Calculated properties

Calculations on an O vacancy with 2 N in place of 2 O beside it near the interface of amorphous Al2O3 on β-Ga2O3(-201) (at a depth of 1.1 Å in amorphous Al2O3 from interface 1) with HISS (remark: one site in one model; a metastable level in HSE06; the defect moves or rebonds away from this site; includes a wider rearrangement of the stack; the same calculation in HSE06 missed its lab check) yield a (+1/0) charge-state transition level above the valence-band edge of β-Ga2O3 of 3.90 eV.
Calculations on an O monovacancy close to the am-SiO2/beta-Ga2O3(-201) heterointerface (site 3.0 Å inside β-Ga2O3, measured from interface 2, coordinated by 4 Ga) with r2SCAN (remark: one site in one model; one charge is only metastable; includes a wider rearrangement of the stack; not converged with the cell's size; the same calculation in HSE06 missed its lab check) yield a (+2/+1) charge-state transition level above the valence-band edge of β-Ga2O3 of 3.11 eV.